First-principles data

PBEsol ΔSCF on r2SCAN+rVV10 geometries predicts that a C atom (in C3H6O2; bonded to 2 O and C, and to C of the surface) of reacted EtCOOH (turned into C4H9O2 (with CH3 from the slab, on Si)) on α-cristobalite SiO2(101) with 2.4 OSiMe3 and 2.4 OH per nm² (coverage 0.61 per nm²) (remark: not checked against measurements; one of several forms of this termination; other products may be lower) has a core-level C 1s binding-energy shift (relative to C bonded to 2 O and C in gaseous EtCOOH) of -2.30 eV.